Calculated properties

At the r²SCAN molecular dynamics level, the recoil ejection of Br from the surface of (111) face of silicon with Br at a coverage of 0.9 nm⁻² substituting for H in an original termination of one H per outermost atom (single recoil event of 4.775 eV, outermost Br knocked outward at 0° to the surface normal, 1 Br-Si bond to the substrate, 1.15 nm² supercell at 0 K) shows a change in potential energy ΔU at t = 16.19 fs of 0.79 eV, a change in potential energy ΔU at t = 33.79 fs of 1.75 eV, a change in potential energy ΔU at t = 55.79 fs of 2.73 eV, a change in potential energy ΔU at t = 82.19 fs of 3.56 eV and a change in potential energy ΔU at t = 115.19 fs of 3.86 eV.